{"formula": "a-SiO2 with OH coverage of 4.1 nm⁻²", "case": "C atom (in C3H6O; bonded to 3 H and C; C-C 1.52 Å) of reacted acetone (inserted into a surface Si-O bond), surface coverage 0.69 nm⁻²", "xc": "r²SCAN on r²SCAN+rVV10 geometries", "remark": "one small patch, and a learned potential made the glass; the surface is metastable, as it has a lower form; other products may be lower", "Bader charge on C in the ground state [e]": 0.05, "C Bader charge (core-hole state, incl. hole charge) [e]": -1.09, "screening electrons gained by the adsorbate with the core hole (Bader count, which overstates charge transfer)": 0.17}